Computed values

optB88-vdW//rev-vdW-DF2 gives the (1 0 2) facet of dinickel silicide (Pnma, No. 62) (outer planes as cut: Ni/Si/Si/Si at depths of 0.0/0.2/0.3/0.4 Å, axes: 5.0 × 3.7 × 7.0 Å) (remark: not checked against measurements) a specific surface energy (at mid-range chemical potentials) of 1.95 J/m^2.
HSE06 on r2SCAN geometries gives a Zn atom (bonded to 5 O; 3.44 Å from the defect) at interstitial H (charge -1; as H on metal; nearest metals Zn at 1.7 Å, Ga at 1.9 Å, In at 3.0 Å, In at 3.3 Å and Zn at 3.4 Å) in amorphous InGaZnO$_4$ (a-InGaZnO$_4$) (remark: such values missed their lab check; a learned potential made the glass; usually not the lowest form at this charge) a ⁶⁷Zn C_Q of 21.8 MHz.